First-principles data

When a shorted FeCAP made of (001)-oriented Pca21 Hf<sub>0.5</sub>Zr<sub>0.5</sub>O<sub>2</sub> and W(110) electrodes (8 cation planes thick, ordered alloy, bcc W strained to fit the film, abrupt single-domain model, polarization counted from cubic fluorite, with Ti in place of all the outermost cations at its top interface, polarized away from the top interface) is calculated with TASK on r2SCAN+rVV10 geometries (remark: not checked against measurements), the shift of the top interface's electron barrier from the stoichiometric interface's is 0.30 eV. When a ferroelectric o-phase (Pca21) Hf<sub>0.5</sub>Zr<sub>0.5</sub>O<sub>2</sub> (001) layer between two grounded Ti-terminated TiN (111) contacts (8 cation planes thick, ordered alloy, rock-salt TiN strained to fit the film, single domain, polarization counted from cubic fluorite, with Al in place of all the outermost cations and 1/2 O removed for each outermost cation at its top interface, polarized away from the top interface) is calculated with r2SCAN+rVV10 (remark: not checked against measurements; the film became distorted at an interface; the reference film became distorted at an interface), the shift of the top interface's electron barrier from the stoichiometric interface's is 0.59 eV. We ran LDA on r2SCAN+rVV10 geometries on a shorted capacitor of polar (Pca21) ZrO2 (001) between Ti-ended TiN(111) electrodes (8 cation planes thick, rock-salt TiN strained to fit the film, abrupt single-domain model, polarization counted from cubic fluorite, with 1/2 O removed and 1/2 F added for each outermost cation at its top interface, polarized away from the top interface) (remark: not checked against measurements; a band edge is near the Fermi level in r2SCAN+rVV10, so carriers may spill into the film; electrons in the film probably pin an interface's barrier; a band edge is near the Fermi level in r2SCAN+rVV10, so carriers may spill into the film in the reference capacitor; electrons in the film probably pin an interface's barrier in the reference capacitor) and found that its shift of the top interface's electron barrier from the stoichiometric interface's is -0.07 eV. We ran r2SCAN+rVV10 on a shorted FeCAP made of (111)-oriented Pca21 ZrO<sub>2</sub> and Ru(0001) electrodes (6 cation planes thick, hcp Ru strained to fit the film, abrupt single-domain model, polarization counted from cubic fluorite, with 1/2 O removed for each outermost cation at its top interface, polarized toward the top interface) (remark: not checked against measurements) and found that its shift of the top interface's electron barrier from the stoichiometric interface's is -0.43 eV. We ran RPBE on r2SCAN+rVV10 geometries on the W(110)/wz-Al<sub>0.67</sub>Sc<sub>0.33</sub>N(0001)/W(110) heterostructure under short-circuit conditions (8 cation planes thick, ordered alloy with zigzag chains of the rarer cation, bcc W strained to fit the film, abrupt single-domain model, with 1 N added for each outermost cation at its top interface, polarized away from the top interface) (remark: not checked against measurements; an electrode reconstructed) and found that its shift of the top interface's electron barrier from the stoichiometric interface's is 1.30 eV. We ran LDA on r2SCAN+rVV10 geometries on a shorted FeCAP made of (001)-oriented Pca21 HfO<sub>2</sub> and W(110) electrodes (8 cation planes thick, bcc W strained to fit the film, abrupt single-domain model, polarization counted from cubic fluorite, with 1/2 O removed for each outermost cation at its top interface, polarized toward the top interface) (remark: not checked against measurements) and found that its shift of the top interface's electron barrier from the stoichiometric interface's is -0.78 eV. When a shorted capacitor of wurtzite AlN (0001) between Ru(0001) electrodes (8 cation planes thick, hcp Ru strained to fit the film, abrupt single-domain model, with 2/3 N added for each outermost cation at its top interface, polarized away from the top interface) is calculated with r2SCAN+rVV10 (remark: not checked against measurements; sensitive to the k-mesh in the reference capacitor), the shift of the top interface's electron barrier from the stoichiometric interface's is -1.21 eV. We ran TASK on r2SCAN+rVV10 geometries on a ferroelectric o-phase (Pca21) HfO<sub>2</sub> (001) layer between two grounded Ti-terminated TiN (111) contacts (8 cation planes thick, rock-salt TiN strained to fit the film, abrupt single-domain model, polarization counted from cubic fluorite, with 1/2 F added for each outermost cation at its top interface, polarized toward the top interface) (remark: not checked against measurements) and found that its shift of the top interface's electron barrier from the stoichiometric interface's is -0.55 eV. When the short-circuited CoSi<sub>2</sub>/o-Hf<sub>0.5</sub>Zr<sub>0.5</sub>O<sub>2</sub>/CoSi<sub>2</sub> heterostructure (polar Pca2_1 phase, Si-terminated electrodes, all layers (001)-oriented) (8 cation planes thick, ordered alloy, fluorite-type CoSi2 strained to fit the film, abrupt single-domain model, polarization counted from cubic fluorite, with 1/2 O removed and 1/2 N added for each outermost cation at its top interface, polarized away from the top interface) is calculated with TASK on r2SCAN+rVV10 geometries (remark: not checked against measurements; the electrode is strained by up to 5.1%), the shift of the top interface's electron barrier from the stoichiometric interface's is 0.01 eV. When a zero-bias junction of w-Al<sub>0.67</sub>Sc<sub>0.33</sub>N(0001) with Ti-terminated TiN(111) on both sides (8 cation planes thick, ordered alloy with zigzag chains of the rarer cation, rock-salt TiN strained to fit the film, abrupt single-domain model, with 1 N removed and 1 O added for each outermost cation at its top interface, polarized toward the top interface) is calculated with PBEsol on r2SCAN+rVV10 geometries (remark: not checked against measurements; the electrode is strained by up to 5.6%; a band edge is near the Fermi level in r2SCAN+rVV10, so carriers may spill into the film), the shift of the top interface's electron barrier from the stoichiometric interface's is -1.57 eV. We ran PBEsol on r2SCAN+rVV10 geometries on a ferroelectric o-phase (Pca21) Hf<sub>0.5</sub>Zr<sub>0.5</sub>O<sub>2</sub> (001) layer between two grounded O-terminated RuO<sub>2</sub> (100) contacts (8 cation planes thick, ordered alloy, rutile RuO2 strained to fit the film, abrupt single-domain model, polarization counted from cubic fluorite, with 1/2 H added for each outermost cation at its top interface, polarized toward the top interface) (remark: not checked against measurements; an electrode reconstructed; sensitive to spin; sensitive to spin in the reference capacitor; the reference film became distorted at an interface) and found that its shift of the top interface's electron barrier from the stoichiometric interface's is 0.11 eV. When a shorted FeCAP made of (001)-oriented Pca21 HfO<sub>2</sub> and Mo(110) electrodes (8 cation planes thick, bcc Mo strained to fit the film, abrupt single-domain model, polarization counted from cubic fluorite, with 1 O removed for each outermost cation at its top interface, polarized away from the top interface) is calculated with RPBE on r2SCAN+rVV10 geometries (remark: not checked against measurements), the shift of the top interface's electron barrier from the stoichiometric interface's is -0.26 eV. When a tetragonal BaTiO<sub>3</sub>(001) thin film (space group P4mm) with platinum (001) top and bottom electrodes shorted together (17 cation planes (BaO termination), fcc Pt in-plane strained to match the film, abrupt single-domain, top-side terminal cations entirely replaced by Sr, P down with the top interface on its tail side) is calculated with PBEsol on r2SCAN+rVV10 geometries (remark: not checked against measurements), the shift of the top interface's electron barrier from the stoichiometric interface's is 0.27 eV. When the Mo(110)/wz-Al<sub>0.67</sub>Sc<sub>0.33</sub>N(0001)/Mo(110) heterostructure under short-circuit conditions (8 cation planes thick, ordered alloy with zigzag chains of the rarer cation, bcc Mo strained to fit the film, abrupt single-domain model, with 1/3 H added for each outermost cation at its top interface, polarized away from the top interface) is calculated with TASK on r2SCAN+rVV10 geometries (remark: not checked against measurements), the shift of the top interface's electron barrier from the stoichiometric interface's is 0.05 eV. We ran RPBE on r2SCAN+rVV10 geometries on ferroelectric orthorhombic (Pca2_1) Hf<sub>0.5</sub>Zr<sub>0.5</sub>O<sub>2</sub>(111) sandwiched between short-circuited Ir(111) electrodes (6 cation planes thick, ordered alloy, fcc Ir strained to fit the film, abrupt single-domain model, polarization counted from cubic fluorite, with 1 O removed for each outermost cation at its top interface, polarized away from the top interface) (remark: not checked against measurements) and found that its shift of the top interface's electron barrier from the stoichiometric interface's is -0.44 eV. We ran RPBE on r2SCAN+rVV10 geometries on the Pt(111)/wz-Al<sub>0.67</sub>Sc<sub>0.33</sub>N(0001)/Pt(111) heterostructure under short-circuit conditions (8 cation planes, ordered alloy with zigzag minority-cation chains, fcc Pt in-plane strained to the film, abrupt interfaces and one domain, all top-interface cations of the film replaced by Sc, polarization pointing into the film from the top interface) (remark: not checked against measurements) and found that its shift of the top interface's electron barrier from the stoichiometric interface's is 0.39 eV.